Simulation summary

| formula | space group | theory | remark | excess enthalpy over a mechanical mixture of P21/m SnMoSe₄ and P21/m SnMoS₄ [meV atom⁻¹] |
|---|---|---|---|---|
| monoclinic ordered SnMoSe₃.₅S₀.₅ | Pm, #6 | DFT (LDA) | doubtful: it includes the strain energy of another functional's geometry | 19.99 |